wurtzstannite MnCu2GeS4, neutral antisite Cu on the Ge sublattice (CuGe), cell size N_atoms = 32
functional: DFT (LDA)
total spin magnetic moment of the cell: 17 μB
largest single-site spin moment (m_max): 3.859 μB

Ga2Ni8Sb, (001)-oriented film, with a thickness of about 11 Å, orientation given in the ordered crystal's own axes
functional: DFT-HSE06
calculated band gap: 0.00 eV

D019 trititanium aluminide, Re atom occupying an Al lattice site (ReAl), substitution level 1/6
functional: r²SCAN+SOC
ΔE_sub: 1.47 eV

Y3SbO7 [Cmcm], Si atom occupying a Sb lattice site (SiSb), substitution level 1/4
functional: DFT-HSE06
cell length a: 7.413 Å
lattice constant b: 10.36 Å
length of lattice vector c: 7.371 Å
avg. dopant–NN distance (6 neighbors): 1.797 Å
atomic volume change ΔΩ/Ω_0: -2.020 %

Co4PtNi3 [R3m]
functional: DFT-r2SCAN
magnetic moment per atom: 1.23 μ_B/atom

Al4InP2As3 [Imm2], (100)-oriented surface, film thickness 6.0 Å
functional: DFT-HSE06
mean NN distance: 2.422 Å
separation of the film's two opposite outermost atomic planes: 4.721 Å
minimum interatomic distance: 2.349 Å

VZn2O4 [Imma], Au atom occupying a Zn lattice site (Au_{Zn}) (4-fold site), substitution level 1/8
functional: DFT-PBEsol
remark: doubtful: the cell isn't fully relaxed
density of states N(E) averaged over approximately E_F ± 0.4 eV: 0.231 states/eV per atom
spin polarization near E_F: 0.48 %
total spin magnetic moment of the cell: 0.784 μB
largest single-site spin moment (m_max): 0.199 μB

Ga2Se2Te [I41md], In atom occupying a Ga lattice site (InGa), substitution level 1/12
functional: DFT-HSE06
ΔE_sub: 0.14 eV

AlIr3V2 [P4/mmm], Ge atom occupying an Al lattice site (Ge_{Al}), substitution level 1/4
functional: PET-OMat-S (machine-learned potential)
ΔE_sub: 1.66 eV

La2Se2HF [P-6m2], neutral vacant La site (VLa) (next to 3 F), cell size N_atoms = 24
functional: DFT-r2SCAN
remark: doubtful: the moment doesn't fit the electron count, so bands are partly filled on this k-mesh
total spin magnetic moment of the cell: 0.837 μB
largest single-site spin moment (m_max): 0.099 μB

Cu3AgCo3 [P63mc]
functional: TM
remark: doubtful: it includes the strain energy of another functional's geometry
formation energy from the elements: 0.19 eV atom⁻¹

Mg2RaS3 [Immm], (010)-oriented surface, film thickness 5.2 Å
functional: DFT-PBEsol
surface formation energy: 0.42 J/m2

GaAgTeSe [I212121]
functional: LC-ωPBE
calculated band gap: 5.31 eV

HfSc8Ge3N3 [Cm], middle pair
functional: PET-OMAD-S (machine-learned potential)
defect pairing energy (negative when pairing is favourable): 0.086 eV

Ga2B5P6Sb [R3m], neutral antisite Sb on the Ga sublattice (SbGa) (3-fold site), cell size N_atoms = 42
functional: DFT-HSE06
calculated largest gap near E_F: 0.255 eV
calculated E_LUMO − E_HOMO: 0.255 eV

W2STe3 [P-3m1], Cr atom occupying a W lattice site (CrW) (next to 6 Te), substitution level 1/12
functional: rVV10
calculated E_LUMO − E_HOMO: 0.000 eV